As measured, CoPd (phase not stated) has a saturation moment per atom of 1.16 μB. With r2SCAN meta-GGA, we obtain for CoPd (R-3m, rhombohedral) a net spin moment of 1.11 μ_B/atom.
Calculations on FePtB (Fmmm, orthorhombic) with DFT (PBE) yield a DOS near EF (about ±0.2 eV) of 0.601 states/eV per atom, a spin polarisation near the Fermi level of -40.08 % and a maximum site-projected spin moment of 2.474 Bohr magnetons.
With SCAN, we obtain for ordered KCl0.5Br0.5 (P4/mmm, tetragonal) (under 1.5 GPa pressure) an average volume per atom of 30.6 Å³ per atom.
Calculations on WVN2 (P4/mmm, tetragonal) (lattice parameters set to NbVN2 values) with DFT (PBE) yield a DOS near EF (about ±0.2 eV) of 0.750 states/eV per atom, a mean Fermi velocity ⟨vF⟩ of 4.065 10⁵ m/s, a spin polarisation near the Fermi level of 18.16 % and a maximum site-projected spin moment of 1.101 Bohr magnetons.
Calculations on ordered MoS0.25SeTe0.75 (Pm, monoclinic) with r2SCAN meta-GGA yield an effective mass of electrons of 0.70 m0.
With EAM (force field), we obtain for PtCu2Al (R-3m, rhombohedral) (remark: doubtful: it relaxed to a cell whose proportions differ from the given one's by over 8%) a C44 of 29.30 GPa, a νH of 0.358, an aggregate compressional wave velocity VP of 3.857 km s⁻¹, a transverse elastic wave velocity in the polycrystal of 1.812 km s⁻¹ and a θD from elastic constants of 255.6 K.
With DFT (PBE), we obtain for Mg3Zn5O8 (Pm) (+1.5% shear strain between [001] and [010]) (remark: doubtful: the differences between the cells may be largely numerical noise or rounding) an effective mass of electrons of 0.24 m0.
With DFT (PBEsol), we obtain for LaNi3 (R-3m, rhombohedral) (biaxially strained by +0.5% in the (0001) plane) an ε⊥ (normal to the (0001) plane) of -0.443 %.
Calculations on Al2Nb (P6/mmm, hexagonal) (lattice parameters set to Al2Mo values) with RPBE yield a lowest q = 0 optical phonon frequency ν_opt (minus sign if imaginary) of 119.3 cm^-1.
With HSE06+D3(BJ), we obtain for α-KHF2 (I4/mcm, tetragonal) (+1.5% uniaxial deformation along [110]) a computed Eg (direct) of 9.324 eV.
With r2SCAN meta-GGA, we obtain for CdZnAl4O8 (F-43m) (at 20 GPa) a unit-cell edge length a of 8.020 angstrom, a density of 5.327 g/cc, a mean NN distance of 1.886 angstrom and a mean bond length between the Al site and its 6 nearest neighbours of 1.879 angstrom.
With optB88-vdW, we obtain for IrCuAl2 (P63mc, hexagonal) (+2.4% uniaxial deformation along [1-100]) an average volume per atom of 15.2 Å³ per atom.
With r2SCAN meta-GGA, we obtain for V2WC3 (P-62c, hexagonal) a heat of formation of -0.18 eV per atom.
With PET-OMAD-S (machine-learned potential), we obtain for PbSiC2 (P3m1) an average volume per atom of 14.0 Å³ per atom.
With LDA (VWN), we obtain for La2RuAlO6 (R-3, rhombohedral) (-1.5% uniaxial deformation along [0001]) a net spin moment of 0.10 μ_B/atom.
Calculations on In5GaAlN7 (R3m, rhombohedral) ((0001) in-plane biaxial strain of +2.4%, no out-of-plane cell relaxation) with DFT (PBE) yield a strain energy per atom of 15.56 meV per atom and an average in-plane normal stress (+ tensile, − compressive) of 6.743 GPa.